Calculations on zirconium at the vanadium position (12-fold site) in V<sub>3</sub>Mo<sub>3</sub>B<sub>4</sub> [C2] (1-in-9 replacement) with DFT-HSE06 (remark: doubtful: it includes the strain energy of another functional's geometry) yield a substitution energy E<sub>sub</sub> of 1.86 eV.

Calculations on a 2D sheet of ordered Ga<sub>2</sub>S<sub>1.5</sub>Te<sub>1.5</sub> [Cm] (2 ML) with DFT (LDA) yield an average DOS within approximately ±0.2 eV of the Fermi level of 0.145 states/eV per atom.

Calculations on the (110) surface of WGeAs [C2/m] (12.1 Å film) with DFT-PBEsol yield a surface formation energy of 1.68 J/m^2.

Calculations on Rb<sub>2</sub>PdN<sub>2</sub>O<sub>4</sub>Cl<sub>2</sub> (100) [Cmce] (7.6 Å thin film) with TASK yield an E<sub>vac</sub> − E<sub>CBM</sub> of 2.57 eV.

Calculations on Cs substituting for Rb in RbH3O2 [Cmc21] (1 in 6) with DFT-HSE06 yield a substitution energy E<sub>sub</sub> of 0.07 eV.

With PET-OMat-S (machine-learned potential), we obtain for La<sub>2</sub>NiGa<sub>6</sub> (111) [Fm-3m] (10.2 Å thin film) a surface formation energy of 0.91 J/m^2.

With HISS, we obtain for aluminum at the gallium position in Pt<sub>2</sub>AgGa [P4/mmm] (1-in-8 replacement) an average DOS within approximately ±0.4 eV of the Fermi level of 0.196 states/eV per atom.

With DFT-PBEsol, we obtain for the (101) surface of RuCuAl4 [P4/mmm] (13.4 Å film) (remark: doubtful: the k-mesh, or the interpolation on it, may be too coarse) an average DOS within approximately ±0.2 eV of the Fermi level of 0.491 states/eV per atom.

With DFT-PBEsol, we obtain for a (110) film of Ni2AgSi (about 8 Å thick (on the ordered crystal's own axes), with Au for the outermost Ag) an E<sub>vac</sub> − E<sub>F</sub> of 4.89 eV.

Calculations on platinum at the silver position (next to 8 Ca) in Ca<sub>6</sub>IrAg<sub>5</sub> [C2/m] (1-in-15 replacement) with HISS yield an average DOS within approximately ±0.4 eV of the Fermi level of 0.399 states/eV per atom.

Calculations on tantalum at the vanadium position (next to 8 Mo and 6 V) in VMo [Pmmn] (x_Ta = 25%) with DFT-r2SCAN yield an average DOS within approximately ±0.4 eV of the Fermi level of 0.802 states/eV per atom.

With DFT-HSE06, we obtain for Y<sub>2</sub>ZrAs<sub>3</sub> (110) [I4/mmm] (8.4 Å thin film) a calculated E<sub>gap</sub> of 0.00 eV.